We ran r2SCAN meta-GGA on Ga₂MgSiO₆ (R3) and found that its directionally averaged hole effective mass (harmonic mean) is 1.794 m0 and its median energy of optical transitions is 12.22 eV. We ran BEEF-vdW on PbSi5Ge6 (P3m1) (at 1 GPa) and found that its electronic density of states near the Fermi level (within about 0.4 eV) is 0.172 states/eV per atom.